DFT results

wurtzite-phase Al0.86Sc0.14N (0001) layer between two grounded N-terminated MoN (0001) contacts, 8 cation planes thick, ordered alloy with zigzag chains of the rarer cation, NiAs-type MoN strained to fit the film, abrupt single-domain model, at the interface that the polarization points toward; r2SCAN+rVV10 (remark: not checked against measurements; an electrode reconstructed); surface density of contacts between the film's Al and the electrode's N: 9.9 per nm²; length of the shortest contact between aluminum in the film and nitrogen in the electrode: 1.96 angstrom; average contact length d_avg from aluminum in the film to nitrogen in the electrode: 2.02 angstrom; surface density of contacts between the film's Sc and the electrode's N: 4.9 per nm²; length of the shortest contact between scandium in the film and nitrogen in the electrode: 2.29 angstrom; average contact length d_avg from scandium in the film to nitrogen in the electrode: 2.29 angstrom